Calculations on Sn dissolved in zirconium carbide (ZrC) in No. 225 (element-rich limits at μi = μi(pure element) or where a vacancy formation energy reaches zero, other compounds neglected) with PBEsol on r2SCAN geometries (remark: the same calculation in r2SCAN missed its lab check; this route is in doubt) yield an equilibrium activation energy of diffusion by Zr vacancies, from its most stable site (Zr-rich) of 10.97 eV and an equilibrium activation energy of diffusion by Zr vacancies, from its most stable site (C-rich) of 9.59 eV.